First-principles data

* Ag4InGa5 [Cm]: PET-OMat-S (machine-learned potential) volume per atom 20.2 Å³/atom
* PtCu<sub>3</sub>Al [#44], +3.38% shear strain between [001] and [100]: r2SCAN+D3(BJ)-ATM density of electronic states g(E) within roughly 0.2 eV on either side of the Fermi level 0.295 states/eV per atom
* Cs<sub>2</sub>InCl<sub>5</sub> [#123], -0.5% uniaxial strain along [100]: PBEsol (remark: doubtful) m<sub>h</sub>* (harmonic average over directions) 1.563 m_0
* orthorhombic BeSiN2 [Pna21], +1.5% biaxial strain in the (001) plane: rSCAN m<sub>h</sub>* (harmonic average over directions) 0.727 m_0